Simulation summary

r2SCAN+rVV10 predicts that the band of the O-H stretch of hydrogen-bonded OH bonded to Ge (mixed with the O-H stretch of hydrogen-bonded OH bonded to Si; the lower in wavenumber of 2 such; one mode per cell) at the reacting site before the step Ge-O-H* + HfCl4 → Ge-O-HfCl3* + HCl (earlier: GeCl4 binds at O-H and loses Cl as HCl, then H2O replaces the grafted group's Cl with OH, releasing HCl (three times)) on α-cristobalite SiO2(101) surface with 4.9 single silanol groups per nm² (simulation cell of 1.6 nm²) (remark: not checked against measurements) has a surface-normal component of the infrared intensity per cell of 11 km/mol.

HSE06 ΔSCF on r2SCAN+rVV10 geometries gives a Hf atom (in C4H12HfN2; bonded to 2 N, and to 4 O of the surface) of the adsorbed product of the step O-H* + O-Hf(NMe2)3* → (O)2Hf(NMe2)2* + HNMe2 (earlier: Hf(NMe2)4 binds at O-H and loses NMe2 as HNMe2) on non-crystalline HfO2 carrying 6.7 OH per nm² of surface (surface coverage 0.84 nm⁻²) (remark: its lab check passed, but had no case like this; one small patch, and a learned potential made the glass; its calibration, in a metal, may not carry over; the product may have lower forms; less sure for a transition metal in a compound) a binding energy E_b of the hafnium 4f7/2 level with respect to the vacuum level of the surface without adsorbates (calibrated to one measured line) of 20.23 eV.

RPBE at r2SCAN's lattice gives a pair made of the hydrogen interstitial and a silicon-on-aluminum substitution (H_i–Si_Al) in theta-Al2O3 in C2/m (charge 0, C1 symmetry, local vibrational mode: the 2nd highest of 3) a harmonic frequency of 1717 1/cm.